Simulation summary

When Pt₃Ru₂ (space group R3̄m) (ε_biax = +0.8% in the (0001) plane) is calculated with DFT-r2SCAN, the density of states within about 0.2 eV of the Fermi energy is 1.037 states/eV per atom, the strain energy E_s is 3.513 meV/atom and the mean in-plane stress (negative in compression) is 4.564 GPa.
We ran HISS+SOC on Cd₄PdSr (space group F4̄3m) and found that its density of states within about 0.2 eV of the Fermi energy is 0.077 states/eV per atom.
We ran r2SCAN+D3(BJ)+SOC on Cu₂YLaGe₂ (space group P3̄m1) and found that its density of states within about 0.2 eV of the Fermi energy is 0.258 states/eV per atom.
When WRb₂OCl₅ (space group I4mm) is calculated with BLYP, the density of states within about 0.2 eV of the Fermi energy is 0.444 states/eV per atom.
When Mn₇Co (space group Fm3̄m) (constrained to the CoNi₇ lattice) is calculated with DFT-HSE06, the density of states within about 0.2 eV of the Fermi energy is 0.296 states/eV per atom, the spin polarization near the Fermi level is -32.97 % and the largest local spin magnetic moment μ_spin is 3.654 μB.
When palladium silicide (space group P6̄2m) is calculated with DFT-HSE06, the density of states within about 0.2 eV of the Fermi energy is 0.163 states/eV per atom.
We ran rVV10 on MoNa₂Br₆ (space group R3̄) (-4.5% axial strain in the [112̄0] direction) and found that its density of states within about 0.2 eV of the Fermi energy is 0.591 states/eV per atom, its spin polarization near the Fermi level is 100 %, its largest local spin magnetic moment μ_spin is 1.655 μB, its strain energy E_s is 4.438 meV/atom and its σ (uniaxial, tension positive) is -1.131 GPa.
We ran DFT-HSE06 on ordered Ge₀.₅Sn₀.₅ (space group Pmma) (constrained to the SiSn lattice) and found that its density of states within about 0.2 eV of the Fermi energy is 0.020 states/eV per atom.
When vanadium diboride (space group R3̄m) (constrained to the WB₂ lattice) is calculated with r2SCAN-L, the density of states within about 0.2 eV of the Fermi energy is 0.578 states/eV per atom and the average band velocity magnitude at E_F is 3.758 10⁵ m/s.
We ran DFT-r2SCAN on AlNiAgTi (space group F4̄3m) (constrained to the TiRhNiAl lattice) and found that its density of states within about 0.2 eV of the Fermi energy is 0.480 states/eV per atom, its average band velocity magnitude at E_F is 3.530 10⁵ m/s, its largest local spin magnetic moment μ_spin is 0.000 μB, its unscreened plasma energy averaged over polarisation directions is 3.497 eV and its direction-averaged ρλ is 15.31 10⁻¹⁶ Ω m².
We ran r2SCAN+rVV10 on CuCo₂Nb₃ (space group P3̄m1) (+1% axial strain in the [112̄0] direction) and found that its density of states within about 0.2 eV of the Fermi energy is 0.814 states/eV per atom, its strain energy E_s is 0.906 meV/atom and its σ (uniaxial, tension positive) is 2.043 GPa.
We ran DFT (LDA) on V₃S₂ (space group I4/mmm) and found that its density of states within about 0.2 eV of the Fermi energy is 0.663 states/eV per atom.
When AgPtRhNb (space group I4̄m2) is calculated with rMS-RPBEl, the density of states within about 0.2 eV of the Fermi energy is 0.410 states/eV per atom and the average band velocity magnitude at E_F is 5.755 10⁵ m/s.
When Ca2SbPtN2 (space group Pmmm) is calculated with DFT (LDA), the density of states within about 0.2 eV of the Fermi energy is 0.331 states/eV per atom.
We ran v2-sregTM on AuAg₃Ca₂ (space group R3̄m) (constrained to the Ca₂Pd₃Au lattice) and found that its density of states within about 0.2 eV of the Fermi energy is 0.603 states/eV per atom.
When Hf2InC (space group R-3m) is calculated with DFT-r2SCAN, the density of states within about 0.2 eV of the Fermi energy is 0.214 states/eV per atom and the average band velocity magnitude at E_F is 6.913 10⁵ m/s.
When DyCa₂S₃ (space group P3̄m1) is calculated with DFT-PBEsol, the density of states within about 0.2 eV of the Fermi energy is 1.123 states/eV per atom, the spin polarization near the Fermi level is -85.09 % and the largest local spin magnetic moment μ_spin is 4.505 μB.
When A15 V3Si (space group Pm-3n) (-1% uniaxial strain along [110]) is calculated with DFT (LDA), the density of states within about 0.2 eV of the Fermi energy is 1.411 states/eV per atom, the strain energy E_s is -0.835 meV/atom and the σ (uniaxial, tension positive) is -0.699 GPa.
When Ag₂CuTa₄ (space group Cmmm) is calculated with DFT-PBEsol, the density of states within about 0.2 eV of the Fermi energy is 0.800 states/eV per atom, the Hill shear modulus is 78.76 GPa, the VRH Young's modulus is 208.4 GPa, the Poisson's ratio (Voigt–Reuss–Hill average) is 0.323, the v_L (polycrystal) is 4.557 km s⁻¹ and the polycrystalline shear wave velocity is 2.330 km s⁻¹.
We ran DFT-HSE06 on CoRhFeSi (space group F4̄3m) (+2% axial strain in the [001] direction) and found that its density of states within about 0.2 eV of the Fermi energy is 0.127 states/eV per atom, its spin polarization near the Fermi level is 91.36 %, its largest local spin magnetic moment μ_spin is 3.554 μB, its strain energy E_s is 2.407 meV/atom and its σ (uniaxial, tension positive) is 3.446 GPa.
We ran r2SCAN+rVV10 on Ge₂In₂Te₅ (space group P3̄m1) and found that its density of states within about 0.2 eV of the Fermi energy is 0.223 states/eV per atom.
When LaIrCuZn (space group R3m) (on the lattice of SrIrCuZn) is calculated with DFT (LDA), the density of states within about 0.2 eV of the Fermi energy is 0.512 states/eV per atom and the average band velocity magnitude at E_F is 4.209 10⁵ m/s.
When In₂NAs (space group P4̄m2) (ε_biax = -1.6% in the (001) plane) is calculated with DFT (LDA), the density of states within about 0.2 eV of the Fermi energy is 0.222 states/eV per atom, the average band velocity magnitude at E_F is 3.138 10⁵ m/s, the strain energy E_s is 3.581 meV/atom and the mean in-plane stress (negative in compression) is -1.605 GPa.
We ran DFT (LDA) on IrPtBaGe₂ (space group I4̄m2) and found that its density of states within about 0.2 eV of the Fermi energy is 0.427 states/eV per atom.
We ran DFT (LDA) on Al₂Ga₂N₃P (space group P3m1) (under biaxial strain of +1.6% in the (0001) plane, other dimensions fixed) and found that its density of states within about 0.2 eV of the Fermi energy is 0.047 states/eV per atom, its strain energy E_s is 7.106 meV/atom and its mean in-plane stress (negative in compression) is 5.494 GPa.
We ran DFT-r2SCAN on Pd₅AuAs (space group P4/mmm) and found that its density of states within about 0.2 eV of the Fermi energy is 0.438 states/eV per atom.
We ran GAM on gray As (space group R-3m) (-3% uniaxial strain along [11-20], other dimensions held) and found that its density of states within about 0.2 eV of the Fermi energy is 0.097 states/eV per atom.
We ran vdW-DF2 on Ti4ZnC2Sb (space group P-6m2) (on the lattice of Ti4AuC2Sb) and found that its density of states within about 0.2 eV of the Fermi energy is 0.675 states/eV per atom.
When InGe (space group P4/mmm) is calculated with WC, the density of states within about 0.2 eV of the Fermi energy is 0.496 states/eV per atom and the average band velocity magnitude at E_F is 11.85 10⁵ m/s.
We ran DFT-r2SCAN on Rh₂LaSi₂N (space group I4/mmm) and found that its density of states within about 0.2 eV of the Fermi energy is 0.335 states/eV per atom, its unscreened plasma energy averaged over polarisation directions is 4.170 eV, its ab-plane unscreened plasma frequency is 4.032 eV, its c-axis unscreened plasma energy is 4.435 eV, its direction-averaged ρλ is 16.65 10⁻¹⁶ Ω m² and its basal-plane ρλ is 16.60 10⁻¹⁶ Ω m².
We ran DFT-PBEsol on ordered GaP₀.₅Sb₀.₅ (space group P3m1) (-0.5% axial strain in the [11̄00] direction) and found that its density of states within about 0.2 eV of the Fermi energy is 0.054 states/eV per atom, its strain energy E_s is 0.181 meV/atom and its σ (uniaxial, tension positive) is -0.482 GPa.
We ran WC on Mg2WCu3 (space group P4/mmm) and found that its density of states within about 0.2 eV of the Fermi energy is 0.406 states/eV per atom.